Computed values

Si2BP (I-42d) was studied in AMSET without the carriers' screening of phonons (r2SCAN's bands fitted to HSE06's, with spin-orbit coupling), where its AMSET hole drift mobility at T = 900 K equals 115 cm²/(V s), its (S²σ)_max for hole doping (AMSET, T = 900 K) equals 94.1 μW/(cm K²), its p-type Seebeck coefficient S (10¹⁹ cm⁻³, 900 K, AMSET) equals 468 uV/K, its maximum p-type thermoelectric figure of merit at 900 K (assumed κ<sub>L</sub>) equals 2.42, its hole drift mobility along the second-best axis at T = 900 K from AMSET equals 120 cm²/(V s) and its hole POP scattering rate at 900 K (undoped crystal) equals 27.3 per ps.

ReOs3 (Pm-3m) was studied in r2SCAN, where its calculated density equals 22.11 g/cc, its E<sub>hull</sub> (compound itself excluded from the hull) equals 169 meV/atom, its cohesion energy equals 7.90 eV atom⁻¹ and its electronic density of states at the Fermi level N(E<sub>F</sub>) equals 0.75 per eV per atom.

Within r2SCAN, the (113) surface of NbCuSi2 (P4/nmm) is found to have a workfunction of 4.56 eV.

hexagonal Nd<sub>2</sub>ZnSi<sub>3</sub> (P6/mmm, #191) was studied in r2SCAN, where its G equals 66 GPa and its modulus of elasticity in tension equals 159 GPa.

Within r2SCAN+rVV10, CePt2B2C (I4/mmm) is found to have a ΔH<sub>f</sub> of -0.71 eV atom⁻¹.

Within rev-vdW-DF2, Cs2AgZn2 (R-3m) is found to have a net spin moment of 0.00 μ_B/atom.

Within strained cells' levels (r2SCAN, without spin-orbit coupling), BiSb3S6 (P21/m) is found to have a CBM deformation potential E<sub>def</sub> of 2.5 eV.

orthorhombic Sr<sub>7</sub>SiN<sub>6</sub> (Pbcn, #60) was studied in r2SCAN, where its cell volume per atom equals 18.3 Å³/atom.

Cu2ZnSiS4 (Pmn21) was studied in phonons at Γ and the response to a field (r2SCAN), where its zero-frequency dielectric constant ε(0) given to AMSET equals 8.8 and its effective polar-optical-phonon (POP) energy equals 37 meV.

rhombohedral Gd<sub>3</sub>YO<sub>6</sub> (R-3, #148) was studied in r2SCAN, where its cell volume per atom equals 15.6 Å³/atom.

Ge2Te3 (C2/c) was studied in HSEsol, where its computed smallest valence-to-conduction band separation at the same k-point equals 1.49 eV, its calculated density equals 5.22 g/cc and its E<sub>hull</sub> (compound itself excluded from the hull) equals 25 meV/atom.

rhombohedral ScAl(BO<sub>3</sub>)<sub>2</sub> (R-3, #148) was studied in r2SCAN, where its computed smallest valence-to-conduction band separation at the same k-point equals 5.20 eV.

Within HSE06, LiVF4 (P21/c) is found to have a computed band-gap energy of 3.58 eV.

Within r2SCAN+rVV10, monoclinic BiGaS<sub>3</sub> (P2<sub>1</sub>/m, #11) is found to have a BTE-calculated LTC along the a axis at 300 K using r2SCAN of 1.05 W m-1 K-1, a b-axis κ<sub>l</sub> at T = 300 K obtained by solving the BTE with the r²SCAN functional of 6.43 W m-1 K-1, a κ-weighted median phonon MFP (r2SCAN, BTE, 300 K) of 29.6 nm, a κ<sub>L</sub> (avg., isotopically pure, 300 K, r2SCAN-BTE) of 3.18 W m-1 K-1, a proportion of heat-carrying phonon scattering due to four-phonon interactions in an r2SCAN BTE calculation at 300 K of 9.6 % and a lattice thermal conductivity along the most conductive direction at 300 K (BTE, r2SCAN) of 6.43 W m-1 K-1.

Within r2SCAN, orthorhombic CaCd<sub>2</sub>O<sub>3</sub> (Cmcm, #63) is found to have a ΔH<sub>f</sub> of -1.86 eV atom⁻¹.

monoclinic Pr<sub>5</sub>Ir<sub>2</sub>O<sub>12</sub> (C2/m, #12) was studied in r2SCAN, where its ΔH<sub>f</sub> equals -2.72 eV atom⁻¹.